Calculated properties

one Au adatom on bare α-quartz SiO$_{2}$(0001) with a siloxane-closed (Si–O–Si) termination; transition-state theory on r2SCAN+rVV10 (remark: this method missed its lab check on barriers; the prefactor is assumed, and may be tenfold off; only a scale, as the barrier is under 3 kT); per-path rate constant for hopping in the lowest-barrier direction at 25 °C: 7.9e+11 s⁻¹; per-path rate constant for hopping in the lowest-barrier direction at 100 °C: 1.5e+12 s⁻¹; per-path rate constant for hopping in the lowest-barrier direction at 250 °C: 3.4e+12 s⁻¹; per-path rate constant for hopping in the lowest-barrier direction at 400 °C: 5.6e+12 s⁻¹
cubic gallium(III) phosphide, gallium antisite on the phosphorus site, charge 0, spin 1, about C3v symmetry, nucleus: Ga with 4 P at 2.36 to 2.37 Å, 5.96 Å from the atom with the most spin, mean of 6 alike; DD-PBE0 on HSE06 geometries (remark: the ground state is unsure); atomic spin population (Voronoi partitioning): 0.018 electrons
the gas-phase dissociative ionization e⁻ + AuCl(PF3) → Au(PF3) + Cl⁺ + 2 e⁻; CCSD(T)//ωB97X-D3(BJ) (remark: not checked against measurements); thermochemical threshold at 0 K: 17.40 eV
(OH + H)/AlN(10-10) at full coverage (one OH atop each surface Al, one H atop each surface N), band of the O-H stretch of hydrogen-bonded OH bonded to Al and Hf (one mode per cell) at the reacting site after the step O-H* + HfCl4 → O-HfCl3* + HCl, in-plane cell area of 0.9 nm²; rev-vdW-DF2 (remark: the product may have lower forms); harmonic frequency: 3308 cm-1
SiC (polytype 4H, P63mc) with 7.6×10²⁰ cm⁻³ of Bi impurities at 1.56% occupancy of the C sublattice, neutral dopant in a periodic supercell, hexagonal site with 4 Si neighbors, undoped r2SCAN lattice parameters, 3m site symmetry, without SOC; HSE06 on r2SCAN geometries (remark: not checked against measurements; another form is close in energy, and other methods may prefer it); relative band velocity at E$_{F}$ (doped/undoped, with the dopant-array band-folding correction): 0.95; spectral weight retained by the unfolded band at E$_{F}$: 92 %; site-projected band weight on Bi (Fermi surface): 2.7 %; host band weight on the substitution site before doping (at the Fermi surface): 0.3 %
F-terminated Si(111) with one F per top-layer Si atom, etch step (*Si)SiF3 + Br(g) → *Si• + SiBrF3(g) (Br• breaking the last Si-Si back bond; once the site has reacted with 2 F2), surface area of 1.15 nm² per cell; HSE06-D3(BJ)//r2SCAN+rVV10 with a ωB97M-V cluster correction (remark: r2SCAN+rVV10 missed its lab check on barriers; an adsorbed atom starts beneath the surface; its electronic state is in doubt; semilocal DFT tends to lower or remove radicals' barriers); activation barrier relative to the adsorbed state: 0.51 eV
Fd-3m Si_(1−x)Zn_x with x = 1.56% (7.7×10²⁰ substitutional Zn atoms per cm³), periodic dopants in charge state q = 0, undoped lattice parameters from r2SCAN, w/o SOC; HSE06 on r2SCAN geometries (remark: not checked against measurements; its carriers are neither clearly free nor bound; the valence band edge is ill-defined); calculated mean energy of the in-gap dopant band (minority spin, VBM = 0): 0.35 eV; calculated bottom of the in-gap minority-spin impurity band, measured from the valence band maximum: 0.09 eV; calculated top of the minority-spin in-gap impurity band relative to the VBM: 0.55 eV; electron filling of the in-gap impurity band (minority spin): 0.0 %; in-gap IB weight on Zn (minority spin, ↓): 15 %; weight of the minority-spin in-gap impurity band on the neighbors of Zn: 29 %
La-doped Pbcn HfO$_{2}$ (6.25 cat.% La) with compensating O vacancies on 1.56% of O sites, lattice-matched to the polar phase's (111) plane under +3% biaxial strain, own minimum-energy orientation, cation disorder from a single Hf$_{30}$La$_{2}$O$_{63}$ SQS; GGA-PBEsol (remark: not checked against measurements); shortest axis of the pseudocubic unit cell: 5.060 angstrom; middle pseudocubic lattice parameter: 5.232 angstrom; length of the longest pseudocubic cell edge: 5.545 angstrom